Calculated properties

Fe3CoNi, (11-20) thin film, thickness ≈ 7 Å, Ru substituted for the outermost Fe
functional: HSE06
calculated band-gap energy: 0.00 eV

Hf2O [Pnnm]
functional: r²SCAN+D3(BJ)
enthalpy of formation: -1.92 eV per atom

La2FeIn8 [No. 123], point defect K_{La}, substituted fraction x = 1/8
functional: r2SCAN
remark: not the ground state
unit-cell edge length a: 4.748 Å
lattice parameter c: 12.43 Å
⟨d⟩ from the doped site to its 13 NNs: 3.380 Å
per-atom volume change ΔV/V_0: 0.256 %

SrAg5 [No. 216]
functional: PBEsol
near-Fermi-level density of states (DOS, window half-width ≈ 0.4 eV): 0.426 states/eV per atom